formula; symmetry; system; theory; remark; zero phonon line (electron capture at charge 0) [eV]; relaxation energy (electron capture at charge 0) [eV]; mean phonon energy (electron capture at charge 0) [meV]; lower bound on the Huang Rhys factor (electron capture at charge 0); classical barrier to nonradiative capture (electron capture at charge 0) [eV]; emission peak if radiative (electron capture at charge 0) [eV]
indium aluminum phosphide (InAlP2); P-4m2, no. 115; Fe_In; hybrid DFT (HSE06); this method missed its lab check on levels; 1.53; 0.16; 41; 3.7; 3.04; 1.37